Ca2NH [Fd-3m, #227] by GW (G₀W₀@r2SCAN) → computed band-gap energy 2.88 eV
AgMn3Cl8 [C2/m, #12] by r2SCAN+U+rVV10 → computed band-gap energy 0.00 eV
Y5Cu4Al [P4/mmm] by DFT-r2SCAN → computed band-gap energy 0.00 eV
BaSF6 [C2] by DFT-HSE06 → computed band-gap energy 6.06 eV